formula; space group; method; theoretical band gap [eV]
ZnGa2SnP4; I-4; HSE06; 1.79
Mg2Cr8Pd9Pt4Ag; P4/mmm; HSE06; 0.00
Bi2Al8O15; C2/c; r²SCAN; 2.79
Si7C7H9; Cm; DD-r2SCANH; 4.45
PtHfS4; P-3m1; HSE06; 1.42
LiAlC; F-43m; an optimally tuned hybrid; 1.78
CsNaLiCuTe2; P-4m2; HSE06+D3; 1.74
CaMgTe2; I-42d; HSE06+D3; 2.43